DFT results

Crystal; Case; Theory; Remark; Co–C distance to the 4 nearest C neighbors [Å]; Longitudinal force constant ΦL(Co–C) for the 4 C atoms nearest to Co [eV/Å²]
4H-SiC; Co dopant on a Si site, polytype 4H, h site of the Si sublattice, defect charge +1; HSE06; from a small supercell, whose images affect the defect strongly; 1.87; 9.2